| Compound | Space group | Functional | net magnetization [μ_B/atom] |
|---|---|---|---|
| FeMn<sub>2</sub>C<sub>6</sub>As<sub>6</sub> | P-31m | r2SCAN | 0.67 |